* UFeGa5 [P4/mmm]: DFT-r2SCAN DOS(EF) (with SOC) 0.44 per eV per atom
* Ag5AuZn4 [C2/m]: DFT-r2SCAN DOS(EF) (with SOC) 0.25 per eV per atom